We ran r²SCAN on Y5CoSe4 (space group I4/m, tetragonal) and found that its plasma energy ħω_p is 0.45 eV, its root-mean-square Fermi velocity is 1.30 ×10⁵ m/s, its ρ_0 × λ is 357 ×10⁻¹⁶ Ω m², its smallest principal plasma frequency is 0.41 eV, its max. plasma freq. is 0.52 eV and its ρλ product along the best axis is 244 ×10⁻¹⁶ Ω m².
When Cu3Ag2Ga8 (space group P2/m, monoclinic) is calculated with r²SCAN, the plasma energy ħω_p is 6.45 eV, the root-mean-square Fermi velocity is 9.48 ×10⁵ m/s, the ρ_0 × λ is 11.8 ×10⁻¹⁶ Ω m², the smallest principal plasma frequency is 5.91 eV, the max. plasma freq. is 7.12 eV and the ρλ product along the best axis is 9.74 ×10⁻¹⁶ Ω m².
When Ir4Cu2B3 (space group Amm2, orthorhombic) is calculated with r²SCAN, the plasma energy ħω_p is 5.23 eV, the root-mean-square Fermi velocity is 6.48 ×10⁵ m/s, the ρ_0 × λ is 12.2 ×10⁻¹⁶ Ω m², the smallest principal plasma frequency is 3.08 eV, the max. plasma freq. is 6.22 eV and the ρλ product along the best axis is 8.70 ×10⁻¹⁶ Ω m².
When Y12Ru3In2 (space group I4/mmm) is calculated with r²SCAN, the plasma energy ħω_p is 2.09 eV, the root-mean-square Fermi velocity is 2.43 ×10⁵ m/s, the ρ_0 × λ is 32.1 ×10⁻¹⁶ Ω m², the smallest principal plasma frequency is 1.93 eV, the max. plasma freq. is 2.39 eV and the ρλ product along the best axis is 25.9 ×10⁻¹⁶ Ω m².
When Ba2GaSi (space group Amm2) is calculated with r²SCAN, the plasma energy ħω_p is 1.94 eV, the root-mean-square Fermi velocity is 3.12 ×10⁵ m/s, the ρ_0 × λ is 45.4 ×10⁻¹⁶ Ω m², the smallest principal plasma frequency is 0.97 eV, the max. plasma freq. is 2.44 eV and the ρλ product along the best axis is 31.0 ×10⁻¹⁶ Ω m².
When Ni7AlSb2As2 (space group I4/mmm, tetragonal) is calculated with r²SCAN, the plasma energy ħω_p is 4.22 eV, the root-mean-square Fermi velocity is 5.76 ×10⁵ m/s, the ρ_0 × λ is 17.3 ×10⁻¹⁶ Ω m², the smallest principal plasma frequency is 2.01 eV, the max. plasma freq. is 4.97 eV and the ρλ product along the best axis is 12.8 ×10⁻¹⁶ Ω m².
We ran r²SCAN on ScZrSeS (space group R3m) and found that its plasma energy ħω_p is 3.84 eV, its root-mean-square Fermi velocity is 3.70 ×10⁵ m/s, its ρ_0 × λ is 12.8 ×10⁻¹⁶ Ω m², its smallest principal plasma frequency is 3.49 eV, its max. plasma freq. is 4.46 eV and its ρλ product along the best axis is 9.60 ×10⁻¹⁶ Ω m².
When Cu2SF (space group R-3m, rhombohedral) is calculated with r²SCAN, the plasma energy ħω_p is 3.29 eV, the root-mean-square Fermi velocity is 3.32 ×10⁵ m/s, the ρ_0 × λ is 15.9 ×10⁻¹⁶ Ω m², the smallest principal plasma frequency is 2.32 eV, the max. plasma freq. is 3.68 eV and the ρλ product along the best axis is 13.1 ×10⁻¹⁶ Ω m².
We ran r²SCAN on LaRh2Bi (space group R-3m, rhombohedral) and found that its plasma energy ħω_p is 4.95 eV, its root-mean-square Fermi velocity is 5.54 ×10⁵ m/s, its ρ_0 × λ is 11.7 ×10⁻¹⁶ Ω m², its smallest principal plasma frequency is 3.01 eV, its max. plasma freq. is 5.67 eV and its ρλ product along the best axis is 8.89 ×10⁻¹⁶ Ω m².
We ran r²SCAN on NiAuSn4 (space group P21/c, monoclinic) and found that its plasma energy ħω_p is 4.18 eV, its root-mean-square Fermi velocity is 6.56 ×10⁵ m/s, its ρ_0 × λ is 20.1 ×10⁻¹⁶ Ω m², its smallest principal plasma frequency is 3.60 eV, its max. plasma freq. is 4.97 eV and its ρλ product along the best axis is 15.5 ×10⁻¹⁶ Ω m².
When V2W2Mo5 (space group P-1, triclinic) is calculated with r²SCAN, the plasma energy ħω_p is 6.64 eV, the root-mean-square Fermi velocity is 7.38 ×10⁵ m/s, the ρ_0 × λ is 8.71 ×10⁻¹⁶ Ω m², the smallest principal plasma frequency is 6.31 eV, the max. plasma freq. is 7.04 eV and the ρλ product along the best axis is 7.72 ×10⁻¹⁶ Ω m².
When Mn2FeIrP2 (space group Pmc21, orthorhombic) is calculated with r²SCAN, the plasma energy ħω_p is 1.63 eV, the root-mean-square Fermi velocity is 1.45 ×10⁵ m/s, the ρ_0 × λ is 31.4 ×10⁻¹⁶ Ω m², the smallest principal plasma frequency is 0.57 eV, the max. plasma freq. is 2.11 eV and the ρλ product along the best axis is 20.1 ×10⁻¹⁶ Ω m².
When BaCaNiZn (space group R3m, rhombohedral) is calculated with r2SCAN+rVV10, the plasma energy ħω_p is 2.88 eV, the root-mean-square Fermi velocity is 4.12 ×10⁵ m/s, the ρ_0 × λ is 26.4 ×10⁻¹⁶ Ω m², the smallest principal plasma frequency is 2.69 eV, the max. plasma freq. is 2.97 eV and the ρλ product along the best axis is 24.1 ×10⁻¹⁶ Ω m².
When Y2Au6Al3 (space group R-3c) is calculated with r²SCAN, the plasma energy ħω_p is 2.90 eV, the root-mean-square Fermi velocity is 3.88 ×10⁵ m/s, the ρ_0 × λ is 25.6 ×10⁻¹⁶ Ω m², the smallest principal plasma frequency is 2.66 eV, the max. plasma freq. is 3.33 eV and the ρλ product along the best axis is 21.7 ×10⁻¹⁶ Ω m².
We ran r2SCAN+rVV10 on CeNpAsO (space group P21) and found that its plasma energy ħω_p is 1.16 eV, its root-mean-square Fermi velocity is 1.37 ×10⁵ m/s, its ρ_0 × λ is 57.3 ×10⁻¹⁶ Ω m², its smallest principal plasma frequency is 0.91 eV, its max. plasma freq. is 1.36 eV and its ρλ product along the best axis is 41.0 ×10⁻¹⁶ Ω m².
When YRhSb2 (space group P4/nmm, tetragonal) is calculated with r²SCAN, the plasma energy ħω_p is 4.27 eV, the root-mean-square Fermi velocity is 5.66 ×10⁵ m/s, the ρ_0 × λ is 16.8 ×10⁻¹⁶ Ω m², the smallest principal plasma frequency is 2.95 eV, the max. plasma freq. is 4.80 eV and the ρλ product along the best axis is 13.6 ×10⁻¹⁶ Ω m².